- NaGeNbO5 [P21/c]: r2SCAN shifted to the HSE06 gap threshold energy for direct absorption of 1 per micrometer 5.27 eV, calculated excess of the optical onset over the energy gap 0.39 eV, threshold energy for direct absorption of 10 per micrometer 5.58 eV, coefficient of direct absorption for 589 nm light 0.00 per μm, photovoltaic efficiency limit of a 0.5 μm film from direct optical transitions 0.0 %
- EuCoTeO6 [P-31c, no. 163]: r2SCAN+U shifted to the HSE06 gap threshold energy for direct absorption of 1 per micrometer 2.77 eV, calculated excess of the optical onset over the energy gap 0.02 eV, threshold energy for direct absorption of 10 per micrometer 2.81 eV, coefficient of direct absorption for 589 nm light 0.00 per μm, photovoltaic efficiency limit of a 0.5 μm film from direct optical transitions 7.5 %
- C10H16B2Cl6P2 [Cmc21]: r2SCAN+rVV10 shifted to the HSE06 gap threshold energy for direct absorption of 1 per micrometer 5.16 eV, calculated excess of the optical onset over the energy gap 0.00 eV, threshold energy for direct absorption of 10 per micrometer 5.33 eV, coefficient of direct absorption for 589 nm light 0.00 per μm, photovoltaic efficiency limit of a 0.5 μm film from direct optical transitions 0.0 %
- Cu3GeO2(PO4)2 [P2_1/m, no. 11]: r2SCAN shifted to the HSE06 gap threshold energy for direct absorption of 1 per micrometer 4.23 eV, calculated excess of the optical onset over the energy gap 0.03 eV, threshold energy for direct absorption of 10 per micrometer 4.29 eV, coefficient of direct absorption for 589 nm light 0.00 per μm, photovoltaic efficiency limit of a 0.5 μm film from direct optical transitions 0.0 %
- Cs2SeF6 [P-3m1, no. 164]: r2SCAN shifted to the HSE06 gap threshold energy for direct absorption of 1 per micrometer 5.75 eV, calculated excess of the optical onset over the energy gap 0.26 eV, threshold energy for direct absorption of 10 per micrometer 5.75 eV, coefficient of direct absorption for 589 nm light 0.00 per μm, photovoltaic efficiency limit of a 0.5 μm film from direct optical transitions 0.0 %
- Li2HgGeF8 [C2/m, no. 12]: r2SCAN shifted to the HSE06 gap threshold energy for direct absorption of 1 per micrometer 5.75 eV, calculated excess of the optical onset over the energy gap 0.81 eV, threshold energy for direct absorption of 10 per micrometer 7.05 eV, coefficient of direct absorption for 589 nm light 0.00 per μm, photovoltaic efficiency limit of a 0.5 μm film from direct optical transitions 0.0 %
- Na2BaPbCl6 (sodium barium lead chloride) [R3, no. 146]: r2SCAN shifted to the HSE06 gap + SOC threshold energy for direct absorption of 1 per micrometer 4.60 eV, calculated excess of the optical onset over the energy gap 0.03 eV, threshold energy for direct absorption of 10 per micrometer 4.62 eV, coefficient of direct absorption for 589 nm light 0.00 per μm, photovoltaic efficiency limit of a 0.5 μm film from direct optical transitions 0.0 %
- Hf2ON2 [P1, no. 1]: r2SCAN shifted to the HSE06 gap threshold energy for direct absorption of 1 per micrometer 3.63 eV, calculated excess of the optical onset over the energy gap 0.51 eV, threshold energy for direct absorption of 10 per micrometer 4.21 eV, coefficient of direct absorption for 589 nm light 0.00 per μm, photovoltaic efficiency limit of a 0.5 μm film from direct optical transitions 1.1 %
- Sr6YRh(BO3)6 [R-3]: r2SCAN shifted to the HSE06 gap threshold energy for direct absorption of 1 per micrometer 4.53 eV, calculated excess of the optical onset over the energy gap 0.13 eV, threshold energy for direct absorption of 10 per micrometer 5.43 eV, coefficient of direct absorption for 589 nm light 0.00 per μm, photovoltaic efficiency limit of a 0.5 μm film from direct optical transitions 0.0 %
- disodium dichromate (Na2Cr2O7) [P-1, no. 2]: r2SCAN shifted to the HSE06 gap threshold energy for direct absorption of 1 per micrometer 4.11 eV, calculated excess of the optical onset over the energy gap 0.07 eV, threshold energy for direct absorption of 10 per micrometer 4.20 eV, coefficient of direct absorption for 589 nm light 0.00 per μm, photovoltaic efficiency limit of a 0.5 μm film from direct optical transitions 0.0 %
- PuTa3O10 (plutonium tantalum oxide) [Fddd, no. 70]: r2SCAN shifted to the HSE06 gap threshold energy for direct absorption of 1 per micrometer 4.40 eV, calculated excess of the optical onset over the energy gap 0.13 eV, threshold energy for direct absorption of 10 per micrometer 6.20 eV, coefficient of direct absorption for 589 nm light 0.00 per μm, photovoltaic efficiency limit of a 0.5 μm film from direct optical transitions 0.0 %
- C36H38N4O2 [C2, no. 5]: r2SCAN+rVV10 shifted to the HSE06 gap threshold energy for direct absorption of 1 per micrometer 3.45 eV, calculated excess of the optical onset over the energy gap 0.03 eV, threshold energy for direct absorption of 10 per micrometer 3.50 eV, coefficient of direct absorption for 589 nm light 0.00 per μm, photovoltaic efficiency limit of a 0.5 μm film from direct optical transitions 1.4 %
- Li2MgPd3O8 (lithium magnesium palladium oxide) [R-3m, no. 166]: r2SCAN shifted to the HSE06 gap threshold energy for direct absorption of 1 per micrometer 3.09 eV, calculated excess of the optical onset over the energy gap 0.19 eV, threshold energy for direct absorption of 10 per micrometer 3.72 eV, coefficient of direct absorption for 589 nm light 0.00 per μm, photovoltaic efficiency limit of a 0.5 μm film from direct optical transitions 4.1 %
- C18H13NO [C2/c, no. 15]: r2SCAN+rVV10 shifted to the HSE06 gap threshold energy for direct absorption of 1 per micrometer 3.38 eV, calculated excess of the optical onset over the energy gap 0.06 eV, threshold energy for direct absorption of 10 per micrometer 3.73 eV, coefficient of direct absorption for 589 nm light 0.00 per μm, photovoltaic efficiency limit of a 0.5 μm film from direct optical transitions 1.8 %
- coesite (silicon dioxide) [C2/c, no. 15]: r2SCAN shifted to the HSE06 gap threshold energy for direct absorption of 1 per micrometer 9.06 eV, calculated excess of the optical onset over the energy gap 1.36 eV, threshold energy for direct absorption of 10 per micrometer 9.45 eV, coefficient of direct absorption for 589 nm light 0.00 per μm, photovoltaic efficiency limit of a 0.5 μm film from direct optical transitions 0.0 %
- SrO3 (strontium oxide) [Aea2, no. 41]: r2SCAN shifted to the HSE06 gap threshold energy for direct absorption of 1 per micrometer 5.00 eV, calculated excess of the optical onset over the energy gap 0.52 eV, threshold energy for direct absorption of 10 per micrometer 5.69 eV, coefficient of direct absorption for 589 nm light 0.00 per μm, photovoltaic efficiency limit of a 0.5 μm film from direct optical transitions 0.0 %
- CaNbF7 (calcium niobium fluoride) [P2_1/m, no. 11]: r2SCAN shifted to the HSE06 gap threshold energy for direct absorption of 1 per micrometer 6.88 eV, calculated excess of the optical onset over the energy gap 0.12 eV, threshold energy for direct absorption of 10 per micrometer 7.27 eV, coefficient of direct absorption for 589 nm light 0.00 per μm, photovoltaic efficiency limit of a 0.5 μm film from direct optical transitions 0.0 %
- C16H11Cl2NOS [P-1, no. 2]: r2SCAN+rVV10 shifted to the HSE06 gap threshold energy for direct absorption of 1 per micrometer 3.72 eV, calculated excess of the optical onset over the energy gap 0.04 eV, threshold energy for direct absorption of 10 per micrometer 4.36 eV, coefficient of direct absorption for 589 nm light 0.00 per μm, photovoltaic efficiency limit of a 0.5 μm film from direct optical transitions 0.4 %
- RbLi2BN2 [I4/mmm]: r2SCAN shifted to the HSE06 gap threshold energy for direct absorption of 1 per micrometer 5.22 eV, calculated excess of the optical onset over the energy gap 0.77 eV, threshold energy for direct absorption of 10 per micrometer 5.85 eV, coefficient of direct absorption for 589 nm light 0.00 per μm, photovoltaic efficiency limit of a 0.5 μm film from direct optical transitions 0.0 %
- BeVSi2O6 [C2/c]: r2SCAN+U shifted to the HSE06 gap threshold energy for direct absorption of 1 per micrometer 5.46 eV, calculated excess of the optical onset over the energy gap 1.48 eV, threshold energy for direct absorption of 10 per micrometer 5.89 eV, coefficient of direct absorption for 589 nm light 0.00 per μm, photovoltaic efficiency limit of a 0.5 μm film from direct optical transitions 0.0 %
- Y2(CN2)NCl [Cmmm, no. 65]: r2SCAN shifted to the HSE06 gap threshold energy for direct absorption of 1 per micrometer 3.76 eV, calculated excess of the optical onset over the energy gap 0.77 eV, threshold energy for direct absorption of 10 per micrometer 4.73 eV, coefficient of direct absorption for 589 nm light 0.00 per μm, photovoltaic efficiency limit of a 0.5 μm film from direct optical transitions 0.3 %
- orthorhombic basic lanthanum carbonate [P2_12_12_1, no. 19]: r2SCAN shifted to the HSE06 gap threshold energy for direct absorption of 1 per micrometer 7.48 eV, calculated excess of the optical onset over the energy gap 0.16 eV, threshold energy for direct absorption of 10 per micrometer 7.61 eV, coefficient of direct absorption for 589 nm light 0.00 per μm, photovoltaic efficiency limit of a 0.5 μm film from direct optical transitions 0.0 %
- GeB2O5 [P1, no. 1]: r2SCAN+rVV10 shifted to the HSE06 gap threshold energy for direct absorption of 1 per micrometer 7.19 eV, calculated excess of the optical onset over the energy gap 0.41 eV, threshold energy for direct absorption of 10 per micrometer 7.91 eV, coefficient of direct absorption for 589 nm light 0.00 per μm, photovoltaic efficiency limit of a 0.5 μm film from direct optical transitions 0.0 %
- Rb2ThBr2Cl4 [I4/mmm]: r2SCAN+rVV10 shifted to the HSE06 gap threshold energy for direct absorption of 1 per micrometer 6.06 eV, calculated excess of the optical onset over the energy gap 0.29 eV, threshold energy for direct absorption of 10 per micrometer 6.13 eV, coefficient of direct absorption for 589 nm light 0.00 per μm, photovoltaic efficiency limit of a 0.5 μm film from direct optical transitions 0.0 %